* amorphous-phase InGaZnO4, O atom (bonded to 2 In and 2 Zn; 3.32 Å from the defect) at interstitial H (charge -1; as a hydroxyl; nearest metals Ga at 2.5 Å, Ga at 2.5 Å, Ga at 2.8 Å, Ga at 2.9 Å and In at 3.0 Å): LAK on r2SCAN geometries (remark: such values missed their lab check; a learned potential made the glass; metals trap two of the electrons, and in HSE06 such forms are almost never as stable as charge +1; includes a lasting rearrangement of the glass) C_Q(¹⁷O) 2.00 MHz